Calculated properties

Calculations on gaseous Cu(acac)(NCMe) (name: (acetonitrile)(acetylacetonato)copper) with binary-encounter-Bethe (BEB) theory on G0W0 levels//ωB97X-D3(BJ) (remark: not checked against measurements) yield a total electron ionization (EI) cross-section maximum of 28.0 Å² and an E(σ_max) for electron-impact ionization of 84 eV.
Calculations on cleavage fracture on a (111) plane decorated with Ti_Rh substitutional defects in cubic Rh (rhodium) (space group Fm-3m, No. 225) (4.0 Ti atoms/nm² (1 per 4 primitive surface cells), charge-neutral supercell, cleaved between atomic layers 2.19 Å apart) with r2SCAN+rVV10 on r2SCAN geometries (remark: not checked against measurements; r2SCAN probably overstates the clean faces' magnetism) yield a W_sep(with Ti) − W_sep(pure) per Ti atom for rigid cleavage of 0.38 eV, an ideal cleavage strength (rigid separation, estimated at the opening where the r2SCAN stress peaks) of 37.5 GPa and a relative change in maximum cleavage stress with respect to the pristine crystal, estimated at the separation where the r²SCAN traction peaks of 1.2 %.
With GGA-PBEsol, we obtain for a (111) rs-MgO/rs-ZnO SL (layers 2 and 1 cation planes thick, unstressed P-3m1 cell, pseudo-cubic axes ordered a ≤ b ≤ c) (remark: the same calculation in r2SCAN+rVV10 missed its lab check) a soft-mode wavenumber along a of 138 cm⁻¹, a soft-mode frequency (E ∥ b) of 138 cm⁻¹, a soft phonon frequency for polarization along c of 138 cm⁻¹, a relative weight of the soft mode in the phonon part of the permittivity (E ∥ a) of 0.19, a ratio of the soft-mode dielectric strength to the ionic permittivity along b of 0.19 and a relative contribution of the soft mode to the lattice dielectric constant along c of 0.19.
With r²SCAN, we obtain for an O atom (bonded to 2 In, 1 Ga and 1 Zn; 2.45 Å from the defect) at an O vacancy with one H 2.2 Å away (charge -1; as H on metal; the missing O was bonded to 2 In and 1 Ga; the metals nearest to the vacant site are In at 1.4 Å, In at 1.9 Å, Ga at 2.9 Å, Zn at 3.0 Å and Ga at 3.1 Å) in reduced-density amorphous InGaZnO4 (ρ = 5.53 g cm⁻³) (remark: not checked against measurements; a learned potential made the glass; it may ionize in a larger cell; metals trap two of the electrons, and in HSE06 such forms are almost never as stable as charge +1; without the cell's charged background, about 0.2 eV higher per unit of positive charge; with the core hole its sign may differ) an initial-state O 1s core-level shift (CLS) from the mean O binding energy in the defect-free film of -0.09 eV and an O 1s binding energy shift in the initial-state approximation, relative to the same atom without the defect of -0.59 eV.
Calculations on the (Zn_Al + H_i) complex in alpha-alumina (space group R-3c, No. 167) (total magnetic moment 0 μB for q = 0 and 1 μB for q = -1, metastable configuration at q = -1) with HSE06 (remark: one charge is never the lowest (negative U); one vibration describes it poorly; from an extrapolated curve; such barriers missed their lab check, and real ones can be far lower) yield a classical electron trapping barrier from configuration-coordinate potential energy curves, defect charge 0 before capture of 0.83 eV and a Marcus electron-capture barrier, q = 0 of 0.57 eV.
Calculations on Sr on Hf's site next to interstitial Cu in monoclinic HfO2 (space group P21/c) (charge 0, spin 1/2, about C1 symmetry, nucleus: O with 1 Cu at 1.90 Å, 2 Hf at 2.11 to 2.12 Å and 1 Sr at 2.42 Å, 1.9 Å from the atom with the most spin) with r2SCAN on HSE06 geometries yield an e²qQ/h for ¹⁷O of 4.76 MHz and a ∫(ρ↑ − ρ↓) dV over the atom's Voronoi cell of 0.106 electrons.
With r2SCAN+rVV10//rev-vdW-DF2, we obtain for the reaction Ni(CH2CHCH2)2(g) → Ni(s) + 7/2 C(s) + 5/2 CH4(g) (remark: this method missed its lab check, putting depositions too far uphill) a ΔE_elec of reaction of -4.01 eV, a free energy of reaction, ΔGr, at 200 °C and a partial pressure of 1 bar for each gas of -4.77 eV, a free energy of reaction, ΔGr, at 300 °C and a partial pressure of 1 bar for each gas of -4.92 eV and a free energy of reaction, ΔGr, at 400 °C and a partial pressure of 1 bar for each gas of -5.06 eV.
With HSE06, we obtain for near-interfacial F_i defect in an a-Al2O3/a-InGaZnO4 stack (6.3 Å into amorphous InGaZnO4 from interface 2, bonded to 2 In at charge +1 and to 2 In + 1 Zn at charge -1) (remark: one site in one model) a net spin magnetic moment in charge state +1 of 0.00 μB, a distance from the F atom to its nearest bonded neighbor, In, in the +1 charge state of 2.216 Å and an intrinsic atomic orbital (IAO) partial charge of F in charge state +1 of -0.56 e.